When Ta2Ru5Si (space group Pbam) is calculated with r2SCAN, the unscreened Drude ħω_p is 3.21 eV, the unscreened plasma energy (minimum over polarisation directions) is 2.74 eV, the solar absorptance of an opaque sample is 45 %, the luminous transmittance of a 10 nm thick film is 17 %, the hyperbolic window width is 0.00 eV and the mean imaginary part of the interband dielectric function from 800 to 2500 nm is 37.
We ran r2SCAN on Ba2SrAg6 (space group P6/mmm) and found that its unscreened Drude ħω_p is 4.09 eV, its unscreened plasma energy (minimum over polarisation directions) is 3.31 eV, its lowest plasmon excitation energy is 4.20 eV, its optical transparency window width ΔE above the plasmon is 0.00 eV, its −ε1/ε2 at 633 nm is 0.63 and its solar absorptance of an opaque sample is 40 %.
We ran r2SCAN on Ba2Cu2In (space group C2/c) and found that its unscreened Drude ħω_p is 2.57 eV, its unscreened plasma energy (minimum over polarisation directions) is 2.31 eV, its lowest plasmon excitation energy is 9.11 eV, its −ε1/ε2 at 633 nm is 0.72, its solar absorptance of an opaque sample is 39 % and its luminous transmittance of a 10 nm thick film is 39 %.
We ran r2SCAN on Tm3Rh3Ga8 (space group Immm) and found that its unscreened Drude ħω_p is 3.22 eV, its unscreened plasma energy (minimum over polarisation directions) is 2.42 eV, its lowest plasmon excitation energy is 14.48 eV, its solar absorptance of an opaque sample is 43 %, its luminous transmittance of a 10 nm thick film is 23 % and its hyperbolic window width is 0.00 eV.
When CoRh4Ga5 (space group P4/mmm) is calculated with r2SCAN, the unscreened Drude ħω_p is 4.39 eV, the unscreened plasma energy (minimum over polarisation directions) is 3.47 eV, the lowest plasmon excitation energy is 19.58 eV, the solar absorptance of an opaque sample is 46 %, the luminous transmittance of a 10 nm thick film is 31 % and the hyperbolic window width is 0.00 eV.
When Mg2Pt3In (space group P-3m1) is calculated with r2SCAN, the unscreened Drude ħω_p is 7.18 eV, the lowest plasmon excitation energy is 15.10 eV, the −ε1/ε2 at 633 nm is 0.78, the solar absorptance of an opaque sample is 28 %, the luminous transmittance of a 10 nm thick film is 36 % and the hyperbolic window width is 0.00 eV.
When UMo13P9 (space group P-6m2) is calculated with r2SCAN, the unscreened Drude ħω_p is 2.25 eV, the unscreened plasma energy (minimum over polarisation directions) is 1.72 eV, the solar absorptance of an opaque sample is 40 %, the luminous transmittance of a 10 nm thick film is 20 % and the mean imaginary part of the interband dielectric function from 800 to 2500 nm is 57.
When Nb2VRu (space group P4/mmm) is calculated with r2SCAN, the unscreened Drude ħω_p is 5.43 eV, the unscreened plasma energy (minimum over polarisation directions) is 5.18 eV, the lowest plasmon excitation energy is 10.81 eV, the −ε1/ε2 at 633 nm is 0.18, the solar absorptance of an opaque sample is 34 % and the luminous transmittance of a 10 nm thick film is 13 %.